Simulation summary

[r2SCAN] B2Cr5Si (I4/mcm), spin-unpolarized: G = 175 GPa, modulus of elasticity = 432 GPa
[r2SCAN] sulvanite-type copper vanadium selenide: G = 24 GPa, modulus of elasticity = 59 GPa
[r2SCAN] Ga4Mg7 (P-6m2): G = 32 GPa, modulus of elasticity = 79 GPa
[r2SCAN] Sr24Hf5ZrO36 (P-3): G = 52 GPa, modulus of elasticity = 131 GPa
[r2SCAN+rVV10] Cr3Si-type Nb3Rh: G = 97 GPa, modulus of elasticity = 253 GPa
[r2SCAN] NiO6Pt2Zn (Cmmm): G = 74 GPa, modulus of elasticity = 201 GPa
[r2SCAN] CaCuIn4 (Cmcm): G = 26 GPa, modulus of elasticity = 68 GPa
[r2SCAN] Rh3ScSi2 (P6/mmm): G = 108 GPa, modulus of elasticity = 273 GPa
[r2SCAN+rVV10] B1 zinc oxide: G = 78 GPa, modulus of elasticity = 206 GPa [measured: ZnO (P63mc): Young's modulus = 125 GPa (ceramic, approximate, extrapolated to zero porosity, ultrasonic velocity); ZnO (zincite, P63mc): shear modulus = 44.2 GPa (polycrystal, 298 K, 99% dense, ultrasonic interferometry)]
[r2SCAN+rVV10] BiInNi2O6 (R3): G = 73 GPa, modulus of elasticity = 191 GPa
[r2SCAN] O32Sc8V7W (P1): G = 46 GPa, modulus of elasticity = 125 GPa
[r2SCAN+U] Ni8O16VZn7 (R-3m): G = 87 GPa, modulus of elasticity = 228 GPa
[r2SCAN] Cu5InPt6 (C2/m): G = 65 GPa, modulus of elasticity = 176 GPa
[r2SCAN] AgN36W17Zn18 (P-6m2): G = 105 GPa, modulus of elasticity = 279 GPa
[r2SCAN] Li2Sr3Sn5 (P4/mbm): G = 18 GPa, modulus of elasticity = 47 GPa
[r2SCAN] Sc3RhC4 (C2/m): G = 126 GPa, modulus of elasticity = 309 GPa